Q: What does optB88-vdW give for Co2 Ge1 Sn2 (No. 164)?
A: The density of states within about 0.2 eV of the Fermi energy is 0.713 states/eV per atom.

Q: What does HSE06 give for Al3 In1 N3 P1 (No. 6) (remark: doubtful: it includes the strain energy of another functional's geometry)?
A: The formation energy from the elements is -0.82 eV per atom.

Q: What does vdW-DF-cx give for Cr1 Se1 Te1 (No. 156)?
A: The theoretical bandgap energy is 0.00 eV.

Task: estimate the TPSS result for delafossite CuInO2 (No. 166).
Answer: theoretical minimum direct band gap 0.875 eV